C₂GeTh₃ [P6₃/mmc, no. 194] by PBEsol -> E_f -0.37 eV atom⁻¹
PoSnTh₂ [P6₃/mmc, no. 194] by r²SCAN -> E_f -0.79 eV atom⁻¹
CsAg2PS4 [C2] by r2SCAN+rVV10 -> E_f -0.58 eV atom⁻¹
Y6WO12 [R-3] by HSE06 -> E_f -3.46 eV atom⁻¹ [experiment: formation enthalpy = -6694 kJ/mol]
BrCdNO₃ [Pc, no. 7] by HSE06+D3 -> E_f -0.60 eV atom⁻¹
CsCaI3 [Pm-3m] by r2SCAN+rVV10 -> E_f -1.83 eV atom⁻¹
Mg₃RuSc₂ [P4/mmm, no. 123] by r²SCAN -> E_f -0.29 eV atom⁻¹
CsNbSe₃ [Cmc2₁, no. 36] by r2SCAN+rVV10 -> E_f -1.17 eV atom⁻¹
AlClSe [Pnma, no. 62] by r2SCAN+rVV10 -> E_f -1.38 eV atom⁻¹
NaO₆SbSr₃ [R3̄c, no. 167] by r²SCAN -> E_f -2.59 eV atom⁻¹
PaRe₂ [Fd3̄m, no. 227] by r²SCAN -> E_f -0.15 eV atom⁻¹
Cl₆Cs₂Th [Fm3̄m, no. 225] by PBEsol -> E_f -2.21 eV atom⁻¹ [experiment: Cl6Cs2Th (P-3m1): formation enthalpy = -508.7 kcal/mol, or -2.451 eV/atom (298 K, solution calorimetry)]
BHHf [R3̄m, no. 166] by rev-vdW-DF2 -> E_f -0.77 eV atom⁻¹
NbRbSSe₂ [Cmc2₁, no. 36] by r2SCAN+rVV10 -> E_f -1.17 eV atom⁻¹
BaSn₃ [P6₃/mmc, no. 194] by r²SCAN -> E_f -0.49 eV atom⁻¹ [experiment: formation enthalpy = -194.6 kJ/mol]
Ge2TeS [Cm] by rev-vdW-DF2 -> E_f -0.18 eV atom⁻¹